Computed values

Compound; Symmetry; System; Functional; True stress averaged over the two in-plane directions at ε_biax = 0.8% [GPa]; True stress averaged over the two in-plane directions at ε_biax = 2% [GPa]; True stress averaged over the two in-plane directions at ε_biax = 3% [GPa]; True stress averaged over the two in-plane directions at ε_biax = 3.5% [GPa]; True stress averaged over the two in-plane directions at ε_biax = 4% [GPa]; True stress averaged over the two in-plane directions at ε_biax = 4.5% [GPa]
Ta; Im-3m; in biaxial tension in (100), equal strains in the plane, free along its normal; RPBE; 1.63; 3.95; 5.49; 5.95; 5.87; 5.65